Computed values

1. tetragonal Cu3MgPd2 [P4/mmm], using the Pd2AgCu3 cell parameters: WC average DOS within approximately ±0.2 eV of the Fermi level 0.341 states/eV per atom
2. BaMnGa2Ge [P4/mmm], +2.4% biaxial strain in the (100) plane, other dimensions held: WC average DOS within approximately ±0.2 eV of the Fermi level 0.452 states/eV per atom, E(ε) − E(0) 15.63 meV per atom, avg. in-plane stress (+ = tension) 4.685 GPa
3. trigonal Ti6C [P-31m], using the Ti6N cell parameters: MS0 average DOS within approximately ±0.2 eV of the Fermi level 0.631 states/eV per atom
4. hexagonal Pt2Ir3Gd [P6/mmm]: TM average DOS within approximately ±0.2 eV of the Fermi level 0.795 states/eV per atom, spin polarisation of the electronic states near the Fermi level 1.10 %, maximum local spin moment 6.766 Bohr magnetons
5. orthorhombic HgCu2GeS2Te2 [Fmm2], (010) plane strained biaxially by -1.6%: DFT (PBEsol) average DOS within approximately ±0.2 eV of the Fermi level 0.094 states/eV per atom, E(ε) − E(0) 4.232 meV per atom, avg. in-plane stress (+ = tension) -1.837 GPa
6. rhombohedral SnPt3Ca2 [R-3m]: hybrid DFT (HSE06) average DOS within approximately ±0.2 eV of the Fermi level 0.325 states/eV per atom
7. rhombohedral TiTe2 [R-3m]: r²SCAN+D3(BJ) average DOS within approximately ±0.2 eV of the Fermi level 0.412 states/eV per atom, mean carrier speed at the Fermi energy 4.050 10⁵ m/s
8. hexagonal Al3PdMg3Ge2 [P-62m]: WC average DOS within approximately ±0.2 eV of the Fermi level 0.194 states/eV per atom
9. tetragonal CuRhCa2N [P4/mmm]: hybrid DFT (HSE06) average DOS within approximately ±0.2 eV of the Fermi level 0.326 states/eV per atom, shear modulus (VRH average) 43.77 GPa, isotropic Young's modulus in the Voigt–Reuss–Hill (VRH) scheme 110.8 GPa, C11 125.8 GPa, C12 21.01 GPa, C13 40.81 GPa
10. CaLa2Zn3 [P4/mmm]: hybrid DFT (HSE06) average DOS within approximately ±0.2 eV of the Fermi level 0.581 states/eV per atom
11. hexagonal ScSi2 [P6/mmm], using the YSi2 cell parameters: PBEsol+U average DOS within approximately ±0.2 eV of the Fermi level 0.665 states/eV per atom, mean carrier speed at the Fermi energy 5.763 10⁵ m/s
12. hexagonal HfTe2 [P63mc], 6 GPa: DFT (r2SCAN) average DOS within approximately ±0.2 eV of the Fermi level 0.278 states/eV per atom
13. cubic Na3N [Pm-3m]: DFT (LDA) average DOS within approximately ±0.2 eV of the Fermi level 0.661 states/eV per atom, mean carrier speed at the Fermi energy 1.297 10⁵ m/s
14. cubic ZnNaK2F6 [Fm-3m]: WC (remark: doubtful: the average over energy may be far from the value at the Fermi level itself, and can even change the other way) average DOS within approximately ±0.2 eV of the Fermi level 0.843 states/eV per atom
15. cubic SnNiFe2 [F-43m]: hybrid DFT (HSE06) average DOS within approximately ±0.2 eV of the Fermi level 0.206 states/eV per atom, spin polarisation of the electronic states near the Fermi level 14.64 %, maximum local spin moment 3.277 Bohr magnetons
16. Au5Cu [Pmmm]: SG4 average DOS within approximately ±0.2 eV of the Fermi level 0.284 states/eV per atom
17. TaRuFe4 [F-43m]: PBEsol+SOC average DOS within approximately ±0.2 eV of the Fermi level 1.313 states/eV per atom, maximum local spin moment 1.832 Bohr magnetons, magnitude of the largest atomic orbital magnetic moment 0.099 Bohr magnetons
18. Heusler InNi2Mg: TPSS average DOS within approximately ±0.2 eV of the Fermi level 0.602 states/eV per atom, mean carrier speed at the Fermi energy 5.676 10⁵ m/s
19. rhombohedral In2Te [R-3m], 8 GPa: SCAN+rVV10 average DOS within approximately ±0.2 eV of the Fermi level 0.311 states/eV per atom
20. tetragonal Au2SrAs2 [I4/mmm], using the SrPd2As2 cell parameters: OFR2 average DOS within approximately ±0.2 eV of the Fermi level 0.371 states/eV per atom
21. Nb2N [P42/mnm]: MN15-L average DOS within approximately ±0.2 eV of the Fermi level 0.680 states/eV per atom
22. NiCo2Al3 [P4/mmm]: MS2 average DOS within approximately ±0.2 eV of the Fermi level 0.556 states/eV per atom
23. tetragonal Ti2SiC [P4/mmm], uniaxially strained by +1% along [100]: DFT (LDA) average DOS within approximately ±0.2 eV of the Fermi level 0.209 states/eV per atom, mean carrier speed at the Fermi energy 3.291 10⁵ m/s, E(ε) − E(0) 0.901 meV per atom, uniaxial stress (tension positive) 2.234 GPa
24. hexagonal SnCu3 [P63/mmc], +2% biaxial strain parallel to (0001), zero out-of-plane strain: WC average DOS within approximately ±0.2 eV of the Fermi level 0.294 states/eV per atom